compound & space group & theory & average electron speed at the Fermi level [10⁵ m/s] \\
\hline
SnZrGe2 & P-4m2 & PBEsol & 3.431 \\